Ba₂Sn [Pnma, #62] was studied in r2SCAN+rVV10, where its modulus of rigidity (G) equals 12 GPa and its tensile modulus equals 30 GPa.
Na3BiO4 [P2/c] was studied in r2SCAN+rVV10, where its net magnetic moment μ equals 0.00 μB/atom.
Within DFT (LDA), Ti₄TaN₄ [I4/m, #87] is found to have an atomic volume of 10.2 Å³/atom.
Cd5SeS4 [R3m] was studied in DFT-HSE06, where its calculated lowest direct bandgap equals 1.71 eV and its calculated E_gap with SO coupling equals 1.59 eV.
Sb₂Te₃ [C2/m, #12] was studied in G0W0@r2SCAN (with r2SCAN's spin-orbit coupling added), where its calculated minimum direct band gap (G0W0+SOC) equals 0.50 eV and its calculated ΔE_g (direct minus fundamental, SOC-corrected G0W0) equals 0.08 eV.
Within DFT-r2SCAN, Zr₄CuP (112) [P4/mcc, #124] is found to have a work function of 3.52 eV.
Within r2SCAN+rVV10, CdBeTe₂ [I4̄2d, #122] is found to have a net magnetic moment μ of 0.00 μB/atom.
Sm3TmO6 [Ia-3] was studied in r2SCAN+rVV10, where its bulk elastic modulus equals 149 GPa.
Within DFT-r2SCAN, SrMg₂Ag [Cmcm, #63] is found to have an atomic volume of 27.1 Å³/atom.
Within r2SCAN+rVV10, La₃Pt₂Cu [Pnma, #62] is found to have a modulus of rigidity (G) of 14 GPa and a tensile modulus of 39 GPa.
Within r2SCAN+rVV10, AsTeSe [C2/m, #12] is found to have a ΔH_f of -0.04 eV atom⁻¹.
Within DFT-r2SCAN, Ti₂Pd₉Bi [P4/mmm, #123] is found to have a ΔH_f of -0.51 eV atom⁻¹.
ZrSnO₃ [R3̄, #148] was studied in r2SCAN+rVV10, where its net magnetic moment μ equals 0.00 μB/atom.
Sr5Cd3 [I4/mcm] was studied in DFT-r2SCAN, where its ΔH_f equals -0.26 eV atom⁻¹.
Sc₃₂AuSb₃₁ [Im3̄m, #229] was studied in DFT-r2SCAN, where its ΔH_f equals -0.67 eV atom⁻¹.
Zn₃Al₂S₆ [R3, #146] was studied in DFT-r2SCAN, where its hydrogenic donor binding energy equals 59.3 meV, its donor Bohr radius equals 15.3 Å and its static relative permittivity ε_r screening a point charge equals 7.9.
Pd₅AlTe [P4/mmm, #123] was studied in DFT-r2SCAN, where its modulus of rigidity (G) equals 45 GPa and its tensile modulus equals 121 GPa.
Within r2SCAN+rVV10, CaLaGa [P63/mmc] is found to have a net magnetic moment μ of 0.00 μB/atom.
Within DFT-r2SCAN, Os₅Pt [C2/m, #12] is found to have a crystal density of 22.32 g/cm³, an E_hull (compound itself excluded from the hull) of 155 meV per atom, a cohesive energy of 7.56 eV atom⁻¹ and a total density of states (TDOS) at E_F of 0.77 per eV per atom.
Fe₃In [Pm3̄m, #221] was studied in DFT-r2SCAN, where its bulk elastic modulus equals 132 GPa.
Sr₃Cu₂Sc₂O₅S₂ [I4/mmm, #139] was studied in TASK, where its calculated TASK band gap indirectness (E_dir − E_g) equals 0.00 eV.
Within DFT-PBEsol, a dilute solid solution of copper in Hf₆C₂N₃ [P3̄1m, #162] is found to have a ΔH_sol(Cu on N site) of 1.60 eV, a ΔH_sol(Cu on N site) at saturation of 2.04 eV and a volume change per Cu atom substituting for N of 12.0 Å3.
TmAgMo₂O₈ (010) [P2/c, #13] was studied in HSE06, as a correction to r2SCAN (remark: 4f levels left out), where its ionization energy (HSE06) equals 8.22 eV and its electron affinity χ calculated with HSE06 equals 5.44 eV.
Within DFT-HSE06, FeZrI₆ [P3̄1c, #163] is found to have a calculated lowest direct bandgap of 2.42 eV.
Within DFT-r2SCAN, Bi₈NbSb₇O₃₂ [P1̄, #2] is found to have a crystal density of 8.16 g/cm³, an E_hull (compound itself excluded from the hull) of 3 meV per atom and a cohesive energy of 4.36 eV atom⁻¹.
Interstitial Cl in monoclinic GeP [C2/m] was studied in the study of a defect (r2SCAN+rVV10, against HSE06's band edges), where its defect formation energy E_f (E_F at midgap, most favorable chemical potentials) equals 2.85 eV and its midgap interstitial formation energy E_form relative to the elemental phase equals 1.03 eV.
Within r2SCAN+rVV10, Sr14Sn3As12 [R3] is found to have a ΔH_f of -1.24 eV atom⁻¹.
Au₂Sb₃ (101̄1) [R3̄m, #166] was studied in r2SCAN+D4, where its surface energy per unit area equals 0.53 J m⁻².
Within r2SCAN+rVV10, Ba₃ZnO₄ [R3̄c, #167] is found to have a bulk elastic modulus of 82 GPa.
ordered CdTe₀.₈₇₅Se₀.₁₂₅ [F4̄3m, #216] was studied in a search for surface states (r2SCAN+rVV10), where its surface band gap (semilocal DFT) equals 0.98 eV.
Na₃SrTa₄O₁₂ (013) [Amm2, #38] was studied in DFT-r2SCAN, where its surface energy per unit area equals 1.23 J m⁻².
AcCu₂Zn₉ (110) [I4₁/amd, #141] was studied in DFT-r2SCAN, where its surface energy per unit area equals 1.30 J m⁻².